* MgZn3Se4 (space group P-43m), In on Mg's site, an ordered alloy: hybrid DFT (HSE06) nearest-neighbour In–Se distance, charge state +1 2.56 angstrom, magnitude of the In displacement from its lattice site for defect charge +1 0.00 angstrom